Calculated properties

amorphous In-Ga-Zn oxide (In:Ga:Zn = 1:4:1), Ga atom (bonded to 4 O; 2.75 Å from the defect) at interstitial H (charge -1; as a hydroxyl; nearest metals Ga at 2.2 Å, Ga at 2.7 Å, Ga at 2.7 Å, Ga at 2.8 Å and In at 3.0 Å); LAK on r2SCAN geometries (remark: such values missed their lab check; a learned potential made the glass; metals trap two of the electrons, and in HSE06 such forms are almost never as stable as charge +1; includes a lasting rearrangement of the glass); ⁷¹Ga QCC (C_Q): -16.9 MHz